DFT results

1. Al₃ClGe₃Li₄O₁₂ sodalite: DFT-r2SCAN ion-clamped dielectric constant 2.51, min. optical phonon freq. (Γ point) 102 cm-1, maximum phonon frequency ω_max at Γ (with NAC) 908 cm-1, average polar-mode frequency ⟨ω⟩ 245 cm-1
2. rhombohedral NaSe₂Y (space group R3̄m, no. 166): DFT-r2SCAN ion-clamped dielectric constant 5.41
3. orthorhombic GeSe (space group Cmcm, no. 63): DFT-r2SCAN ion-clamped dielectric constant 26.76
4. cubic CaLiSb (space group F4̄3m, no. 216): DFT-r2SCAN ion-clamped dielectric constant 6.33
5. orthorhombic LiO₄Tc (space group Cmcm, no. 63): DFT-r2SCAN ion-clamped dielectric constant 3.08, lowest optic-mode frequency ω_opt,min 85 cm-1, maximum phonon frequency ω_max at Γ (with NAC) 1004 cm-1, vibrational frequency of lithium moving in phase with its own copies 300 cm-1
6. BaHgI2 (space group Fm-3m): DFT-r2SCAN ion-clamped dielectric constant 5.30
7. monoclinic AlF₆Lu (space group P2₁/c, no. 14): DFT-r2SCAN ion-clamped dielectric constant 1.96, min. optical phonon freq. (Γ point) 53 cm-1, maximum phonon frequency ω_max at Γ (with NAC) 713 cm-1
8. tetragonal BrNZr (space group P4/nmm, no. 129): DFT-r2SCAN ion-clamped dielectric constant 5.94
9. rhombohedral Ba₂O₆ThTi (space group R3̄, no. 148): DFT-r2SCAN ion-clamped dielectric constant 4.74, min. optical phonon freq. (Γ point) 26 cm-1, maximum phonon frequency ω_max at Γ (with NAC) 759 cm-1, average polar-mode frequency ⟨ω⟩ 139 cm-1
10. cubic BiF₆Kr₂Sc (space group Fm3̄m, no. 225): DFT-r2SCAN ion-clamped dielectric constant 2.82, min. optical phonon freq. (Γ point) 70 cm-1, maximum phonon frequency ω_max at Γ (with NAC) 527 cm-1
11. monoclinic Na₂O₃Ti (space group C2/m, no. 12): DFT-HSE06 ion-clamped dielectric constant 3.40, min. optical phonon freq. (Γ point) 103 cm-1, maximum phonon frequency ω_max at Γ (with NAC) 857 cm-1, zero-frequency birefringence 6.33, lowest polar phonon frequency 118 cm-1
12. LiBr3·2H2O (space group P1): DFT-r2SCAN ion-clamped dielectric constant 3.25
13. orthorhombic AlNaSSe (space group Pna2₁, no. 33): DFT-r2SCAN ion-clamped dielectric constant 3.98
14. Ac2O3 (space group P-3m1): DFT-r2SCAN ion-clamped dielectric constant 4.21
15. triclinic K₂Na₂S₃Se₃ (space group P1, no. 1): DFT-r2SCAN ion-clamped dielectric constant 5.01
16. trigonal Bi₂CaMg₂ (space group P3̄m1, no. 164): DFT-r2SCAN ion-clamped dielectric constant 10.76
17. tetragonal CsLiSe₂Zn (space group I4̄m2, no. 119): DFT-r2SCAN ion-clamped dielectric constant 4.77
18. alpha-O₃W (space group P4/nmm, no. 129): DFT-r2SCAN ion-clamped dielectric constant 5.87; vs experimental value: O3W (P21/c): electronic permittivity 5 (300 K)
19. orthorhombic CaF₂₇Lu₆Rb₇ (space group Imm2, no. 44): DFT-r2SCAN ion-clamped dielectric constant 1.97, min. optical phonon freq. (Γ point) 11 cm-1, maximum phonon frequency ω_max at Γ (with NAC) 546 cm-1
20. RbLiSn2Te3 (space group R3m): DFT-r2SCAN ion-clamped dielectric constant 12.17
21. trigonal LiNaS₂Zn (space group P3m1, no. 156): DFT-r2SCAN ion-clamped dielectric constant 4.34, min. optical phonon freq. (Γ point) 109 cm-1, maximum phonon frequency ω_max at Γ (with NAC) 473 cm-1
22. orthorhombic KLaO₄Ra₂ (space group Cmmm, no. 65): DFT-r2SCAN ion-clamped dielectric constant 3.71, lowest optic-mode frequency ω_opt,min 40 cm-1, highest phonon frequency 433 cm-1
23. monoclinic ClF₇Hf₂ (space group Pm, no. 6): DFT-r2SCAN ion-clamped dielectric constant 2.47
24. monoclinic O₃RbTa: DFT-r2SCAN ion-clamped dielectric constant 3.47, min. optical phonon freq. (Γ point) 44 cm-1, maximum phonon frequency ω_max at Γ (with NAC) 881 cm-1, average polar-mode frequency ⟨ω⟩ 129 cm-1